Formula & Space group & Theory & Result \\
\hline
C5H9O3NS & P1, #1 & r2SCAN+D4 & volumetric mass density 1.57 g/cm³; energy above the lowest-energy combination of other phases 137 meV atom⁻¹ \\
CaAuF5 & P-1, #2 & DFT-r2SCAN & average volume per atom 17.0 Å³ per atom \\